a T-phase (P42/nmc) ZrO2 (101) film with 6 layers of metal ions and vacuum on both sides (indexed on a 3.6 × 3.6 × 5.2 Å cell, with 2 H2O taken up on each face, doped with 1 Sr for Zr and 1 O vacancy per 45 Å² cell, dopants in the second cation layer) was studied in r2SCAN+rVV10 (remark: this method missed its lab check; includes a lasting rearrangement of the host; includes a rearrangement of a face with the dopants in the middle), where its E_seg relative to the middle of the film (negative means favorable) equals -0.726 eV per Sr.